- rs-Ga0.75Sc0.25N with 12.5 cation% B, unstressed, disorder represented by a single Ga30Sc12B6N48 quasirandom cell: r2SCAN (remark: the same calculation in r2SCAN+rVV10 missed its lab check) energy relative to the wurtzite-type (B4) structure 451.8 meV per formula unit
- GaN in the flat-layer P6_3/mmc-type hexagonal structure (planarity imposed), cation sites 18.8% occupied by Zr and 6.25% vacant for charge neutrality, unstressed, disorder represented by a single Ga36Zr9N48 quasirandom cell: PBEsol (remark: not checked against measurements) energy relative to the wurtzite-type (B4) structure 259.5 meV per formula unit
- zinc and vanadium co-doped AlN, rocksalt phase, at 16.7% and 8.33% of the cation sites, respectively, unstressed, disorder represented by a single Al36Zn8V4N48 quasirandom cell: PBEsol (remark: the same calculation in r2SCAN+rVV10 missed its lab check) energy relative to the wurtzite-type (B4) structure 271.9 meV per formula unit
- rs-Al0.83Sc0.17N with 16.7 cation% Gd, unstressed, disorder represented by a single Al32Sc8Gd8N48 quasirandom cell: PBEsol (remark: the same calculation in r2SCAN+rVV10 missed its lab check) energy relative to the wurtzite-type (B4) structure 173.3 meV per formula unit
- sphalerite-structure AlN:(Zn,Ti) with 12.5 at.% Zn and 12.5 at.% Ti relative to all cations, unstressed, disorder represented by a single Al36Zn6Ti6N48 quasirandom cell: r²SCAN+rVV10 (remark: not checked against measurements) energy relative to the wurtzite-type (B4) structure 12.4 meV per formula unit
- rock salt AlN with Sc on 4.17% of the cation sites, stress-free, one quasi-random Al46Sc2N48 cell: PBEsol (remark: the same calculation in r2SCAN+rVV10 missed its lab check) energy relative to the wurtzite-type (B4) structure 186.0 meV per formula unit
- Gd-doped zinc-blende AlN (41.7% of cations replaced), unstressed, disorder represented by a single Al28Gd20N48 quasirandom cell: r²SCAN+rVV10 (remark: not checked against measurements) energy relative to the wurtzite-type (B4) structure 80.4 meV per formula unit
- calcium and vanadium co-doped AlN, rocksalt phase, at 16.7% and 8.33% of the cation sites, respectively, unstressed, disorder represented by a single Al36Ca8V4N48 quasirandom cell: r2SCAN (remark: the same calculation in r2SCAN+rVV10 missed its lab check) energy relative to the wurtzite-type (B4) structure 323.5 meV per formula unit
- rock salt Al0.75Sc0.25N with Ca on 12.5% of the cation sites and compensating vacancies on 4.17% of the N sites, stress-free, one quasi-random Al30Sc12Ca6N46 cell: HSE06 on r²SCAN+rVV10 geometries (remark: the same calculation in r2SCAN+rVV10 missed its lab check) energy relative to the wurtzite-type (B4) structure 127.1 meV per formula unit
- layered hexagonal (held flat) Al0.67Sc0.33N with In on 4.17% of the cation sites, stress-free, one quasi-random Al30Sc16In2N48 cell: PBEsol (remark: not checked against measurements) energy relative to the wurtzite-type (B4) structure 56.4 meV per formula unit
- rock salt Ga0.75Sc0.25N with Gd on 8.33% of the cation sites, stress-free, one quasi-random Ga32Sc12Gd4N48 cell: r2SCAN (remark: the same calculation in r2SCAN+rVV10 missed its lab check) energy relative to the wurtzite-type (B4) structure 462.4 meV per formula unit
- rock salt AlN with compensating vacancies on 4.17% of the cation sites and compensating vacancies on 4.17% of the N sites, Al46N46 cell at its equilibrium lattice parameters: r2SCAN (remark: the same calculation in r2SCAN+rVV10 missed its lab check) energy relative to the wurtzite-type (B4) structure 277.1 meV per formula unit
- Zn/Si co-substituted AlN in the layered hexagonal phase, kept flat, with cation-site fractions of 16.7% and 16.7%, respectively, unstressed, disorder represented by a single Al32Zn8Si8N48 quasirandom cell: LDA (remark: not checked against measurements) energy relative to the wurtzite-type (B4) structure 293.4 meV per formula unit
- La-doped zinc-blende Ga0.75Sc0.25N (12.5% of cations replaced), unstressed, disorder represented by a single Ga30Sc12La6N48 quasirandom cell: LDA (remark: not checked against measurements) energy relative to the wurtzite-type (B4) structure 51.6 meV per formula unit
- Mg/Si co-substituted GaN in the layered hexagonal phase, kept flat, with cation-site fractions of 16.7% and 16.7%, respectively, unstressed, disorder represented by a single Ga32Mg8Si8N48 quasirandom cell: r2SCAN (remark: not checked against measurements) energy relative to the wurtzite-type (B4) structure 433.0 meV per formula unit
- rock salt GaN with Mg on 4.17% of the cation sites and Ti on 4.17% of the cation sites, stress-free, one quasi-random Ga44Mg2Ti2N48 cell: LDA (remark: the same calculation in r2SCAN+rVV10 missed its lab check) energy relative to the wurtzite-type (B4) structure 756.4 meV per formula unit